Simulation summary

* As2Se3 in P2_1/c, #14, atomically thin sheet, number of layers: 2: PBE+D3(BJ) cleavage energy 0.47 J/m2